DFT results

orthorhombic Cu2ZnSiS4, Al replacing Zn, growth conditions giving the lowest defect formation energy / r²SCAN with HSE06 band edges (remark: further charges may be stable) / formation energy (E_F = E_g/2): 0.96 eV
tetragonal Sc5Ir4Ag(100) surface (space group P4/mmm, no. 123), 4 Ir (out of Ir4Ag) termination above 5 Sc / r²SCAN / work function φ: 4.09 eV